Computed values

## hexagonal close-packed zirconium(10-11), d_slab = 12.1 Å
DFT (PBE) results
D(E) averaged from about 0.2 eV below to about 0.2 eV above EF: 1.408 states/eV per atom